optB86b-vdW run on tetragonal PdNb2 (space group I4/mcm), (001) plane strained biaxially by -1.6% finished: density of states within about 0.2 eV of the Fermi level = 1.127 states/eV per atom, energy relative to the unstrained cell = 10.66 meV/atom, mean in-plane stress, positive in tension = -6.122 GPa
vdW-DF3-opt2 run on CaAl2Sb2 (space group R-3m) finished: density of states within about 0.2 eV of the Fermi level = 0.043 states/eV per atom
DFT-r2SCAN run on monoclinic WMoTi4C4 (space group Pm), (001) plane strained biaxially by -0.75% finished: density of states within about 0.2 eV of the Fermi level = 0.256 states/eV per atom, energy relative to the unstrained cell = 2.034 meV/atom, mean in-plane stress, positive in tension = -3.899 GPa
HISS run on tetragonal BiY2O2 (space group I4/mmm), under uniaxial strain of +4.5% in the [100] direction finished: density of states within about 0.2 eV of the Fermi level = 0.114 states/eV per atom, uniaxial stress, positive in tension = 4.552 GPa